{"formula": "TaVC2", "sg": "No. 123", "xc": "RPA@r²SCAN", "formation energy referenced to the Fm-3m phases of TaC and VC [meV atom⁻¹]": 17.88}